Computed values

According to ωB97M-V/SMD//B3LYP-D4, the Si-O bond-breaking step in wet etching of Al silicate by aqueous HF (cluster model Si(OH)₃-OAl(OH)₂(H₂O)) (3 further explicit waters, etchant at 1 mol/L, an alternative to the lowest path found, associative path) (remark: this method missed its lab check; the metal has fewer neighbors than in many solids, so may react far more easily than its film; the metal may hold too few waters; forms with a further bridge, which can be much lower, were left out) has a ΔG‡ at 25 °C (maximum rise in G from the reactants or any prior minimum) of 68.0 kJ mol⁻¹.
At the DFT (r2SCAN) level, C at the Cu(111)/3C-SiC(111) coincidence interface with Si-terminated SiC (one solute atom per 0.72 nm², matched at 13:9 surface cells, rotated by 13.9°, SiC strained by -1.4% and -1.4%) (remark: this method missed its lab check; an idealized interface, with no sites tried inside the SiC; the conductor would break within itself first; includes a transfer of charge that parted faces wouldn't have) shows a Rice-Wang strengthening energy per solute atom (positive = strengthening, negative = embrittling), solute remaining on the SiC surface of -2.07 eV and a segregation-induced change in W_sep per unit area (solute staying on the SiC fracture surface) of -0.46 J/m^2.
At the LAK + Landauer transport level, Mg at the Σ17 (410)[001] symmetric tilt grain boundary in fcc Cu (substituting for Cu, 3.79 solute atoms per nm²) (remark: the same calculation in r2SCAN missed its lab check on pure metals' clean boundaries; may not be converged) shows a solute-induced increase in specific grain boundary resistance of 0.007 fΩ m², a resistance-area product of 0.140 fΩ m², a mean electron reflectance of 13.7 % and a Landauer conductance per unit area of 0.9772 ×10¹⁵ S/m².
At the r²SCAN + SOC + Boltzmann transport with a constant relaxation time level, Sr₂Pt₂Cd (space group #71) (r2SCAN structure, axes a < b < c) (remark: the same calculation in r2SCAN missed its lab check on Hall coefficients for a constant mean free path; a component's sign depends on the scattering that is assumed) shows a 295 K ordinary Hall coeff. (low field, B along a, − for electrons, + for holes) of 0.085 ×10⁻¹⁰ m³/C, a low-field ordinary Hall constant at 295 K for a field applied along the b direction (positive if hole-like) of -1.89 ×10⁻¹⁰ m³/C, a weak-field ordinary Hall constant at 295 K for a c-axis field (positive if hole-like) of -1.08 ×10⁻¹⁰ m³/C and a direction-averaged initial slope dρ_H/dB of the ordinary Hall resistivity at 295 K (negative if electron-like) of -0.964 ×10⁻¹⁰ m³/C.
At the DFT (LDA) level, Ca/Zr co-substituted wurtzite AlN with cation-site fractions of 16.7% Ca and 16.7% Zr (stress-free, one quasi-random Al32Ca8Zr8N48 cell) (remark: not checked against measurements) shows a cell length a of 3.285 angstrom and a lattice constant c of 5.086 angstrom.
According to RPBE at r²SCAN's lattice, interstitial F next to interstitial O in diamond cubic Si (space group Fd-3m) (charge +1, C1 but nearly Cs symmetry, local vibrational mode: the 3rd highest of 3, mainly a stretch of Si-F) has a harmonic frequency calculated in the 64-atom host supercell with one k-point of 551 1/cm.
According to DFT (r2SCAN), a Zn atom (bonded to 4 O; 3.26 Å from the defect) at an O vacancy (charge 0; the missing O was bonded to 1 In and 2 Ga; nearest metals In at 1.5 Å, Ga at 1.7 Å, Ga at 2.8 Å, Zn at 3.2 Å and Zn at 3.3 Å) in amorphous indium gallium zinc oxide with an atomic ratio of In:Ga:Zn = 2:1:1 (remark: such values missed their lab check; a learned potential made the glass) has a ⁶⁷Zn C_Q of -30.8 MHz and a η (EFG) of 0.69.
At the hybrid DFT (HSE06) level, wurtzite AlN with Be on 16.7% of the cation sites and Zr on 16.7% of the cation sites (stress-free, one quasi-random Al32Be8Zr8N48 cell) (remark: not checked against measurements) shows a cell length a of 3.175 angstrom and a lattice constant c of 4.894 angstrom.